{"formula": "La3FeSb", "sg": "Pm-3m", "xc": "r2SCAN+rVV10", "number of electrons in occupied 5s states per Sb atom": 1.6, "mean energy of the filled antimony 5s states measured from the Fermi level [eV]": -9.40, "number of electrons in occupied 5p states per Sb atom": 3.8, "mean energy of the filled antimony 5p states measured from the Fermi level [eV]": -2.69}
{"formula": "Sr2NiCu3", "sg": "Fmmm", "xc": "r²SCAN", "mean Bader effective charge QB of Sr [e]": 1.33, "mean Bader effective charge QB of Ni [e]": -0.75, "mean Bader effective charge QB of Cu [e]": -0.64}